{"formula": "wurtzite GaN", "sg": "P63mc", "case": "Sn on Ga's site next to a vacancy of Ga, charge -1, spin 1/2, about C1 symmetry, nucleus: Ga with 4 N at 1.95 Å, 3.48 Å from the atom with the most spin", "xc": "DD-PBE0 on HSE06 geometries", "⁶⁹Ga nuclear quadrupole coupling eQV_zz/h [MHz]": 2.10, "N↑ − N↓ in the atom's Voronoi cell [electrons]": -0.001}